Computed values

| compound | space group | case | theory | remark | E_surf [J m-2] |
|---|---|---|---|---|---|
| BaSn2Ge2 | I4/mmm | (100) surface, 7.4 Å film | DFT (PBEsol) | - | 0.4 |
| AgAu2SrGe | Imm2 | (010) facet, d_slab = 9.0 Å | r2SCAN+D3(BJ)-ATM | - | 0.9 |
| Nb3TiC3 | R3m | (11-20) facet, d_slab = 6.2 Å | r2SCAN meta-GGA | - | 3.2 |
| PdRu3Zr2Si3 | Amm2 | (110) facet, d_slab = 5.3 Å | HSE06 hybrid DFT | doubtful: it includes the strain energy of another functional's geometry | 2.2 |
| Cu2AgCo | R3m | (11-20) facet, d_slab = 6.5 Å | HSE06 hybrid DFT | doubtful: it includes the strain energy of another functional's geometry | 1.0 |
| InAu3Sc4 | R-3m | (11-20) facet, d_slab = 12.0 Å | SOGGA | doubtful: it includes the strain energy of another functional's geometry | 1.3 |
| BaIrO3 | P63mc | (11-20) surface, 11.4 Å film | HSE06 hybrid DFT | doubtful: it includes the strain energy of another functional's geometry | 0.5 |
| Sr2OPo | P4/nmm | (100) facet, d_slab = 9.6 Å | HISS | doubtful: it includes the strain energy of another functional's geometry | 0.6 |
| KRbSb2S4 | C2 | (100) facet, d_slab = 19.0 Å | AM05 | doubtful: it includes the strain energy of another functional's geometry | 0.2 |
| Mo3W2Ta3 | Immm | (010) facet, d_slab = 4.5 Å | DFT (PBEsol) | - | 3.2 |
| Cu3Si | P63/mmc | (0001) surface, 10.2 Å film | HSE06 hybrid DFT | doubtful: it includes the strain energy of another functional's geometry | 1.1 |
| HfPdIn | P-62m | (10-10) surface, 13.1 Å film | DFT-LDA | doubtful: it includes the strain energy of another functional's geometry | 2.1 |
| AlRu3Sc2 | Cmmm | (100) facet, d_slab = 10.8 Å | MS-B86bl | doubtful: it includes the strain energy of another functional's geometry | 2.1 |
| InGa3Al2N6 | C2 | (100) surface, 14.4 Å film | HISS+SOC | doubtful: it includes the strain energy of another functional's geometry | 2.2 |
| Ni2NpGe2 | I4/mmm | (100) facet, d_slab = 4.0 Å | DFT (PBEsol) | not the ground state | 1.6 |
| orthorhombic RhGe | - | (001) facet, d_slab = 12.9 Å | MACE-MPA-0 (machine-learned potential) | - | 1.4 |
| Ga5Rh6Sc | Cmmm | (010) facet, d_slab = 19.2 Å | MS0 | doubtful: it includes the strain energy of another functional's geometry | 1.6 |
| Sn2Pb2S3Se | P4mm | (110) facet, d_slab = 14.7 Å | HSE06 hybrid DFT | - | 0.1 |
| Ga3N2P | C2 | (100) facet, d_slab = 10.1 Å | PET-MAD-S 1.6 (machine-learned potential) | - | 0.9 |
| NiBaO3 | P63mc | (11-20) facet, d_slab = 11.2 Å | OFR2 | doubtful: it includes the strain energy of another functional's geometry | 1.0 |
| GaCuBeSe3 | Cm | (010) facet, d_slab = 3.8 Å | PET-OMAD-S+D3(BJ) (machine-learned potential) | - | 0.6 |
| Mg3ZnAl3 | P63/m | (10-10) surface, 13.7 Å film | r2SCAN meta-GGA | - | 0.9 |
| WTaN | P31m | (10-10) facet, d_slab = 9.0 Å | DFT (PBEsol) | - | 2.8 |
| Al4InP2As3 | Cm | (010) facet, d_slab = 4.0 Å | r2SCAN meta-GGA | - | 0.7 |
| BiCuSr | P63/mmc | (11-20) facet, d_slab = 9.2 Å | GAM | doubtful: it includes the strain energy of another functional's geometry | 0.5 |
| Ag6Pd2Mg | C2/m | (001) facet, d_slab = 18.0 Å | r2SCAN-L | doubtful: it includes the strain energy of another functional's geometry | 1.0 |
| GaRhRuTa | I-4m2 | (100) facet, d_slab = 6.2 Å | r2SCAN meta-GGA | - | 2.6 |
| SnTiS3Se | Imm2 | (110) facet, d_slab = 15.1 Å | optB88-vdW | doubtful: it includes the strain energy of another functional's geometry | 0.4 |
| AlAg8 | I4/mmm | (001) facet, d_slab = 4.1 Å | optB88-vdW | doubtful: it includes the strain energy of another functional's geometry | 1.2 |
| Ga2S3 | Cm | (010) surface, 5.5 Å film | DFT (PBEsol) | - | 0.5 |
| SnNiSc | P-62m | (10-10) facet, d_slab = 18.5 Å | r2SCAN+rVV10 | - | 1.8 |
| PtNbSi | Pnma | (010) facet, d_slab = 7.6 Å | HSE06 hybrid DFT | doubtful: it includes the strain energy of another functional's geometry | 2.6 |